DFT results

compound  symmetry  case  theory  remark  result
WInO₄  Cmmm  +3% biaxial strain in the (001) plane  HSE  doubtful: the k-mesh, or the interpolation on it, may be too coarse  density of states within about 0.2 eV of the Fermi level 0.076 states/eV per atom
ordered AlP₀.₄As₀.₆  C2  -  LDA  -  hole mass (harmonic mean over directions) 0.271 m_e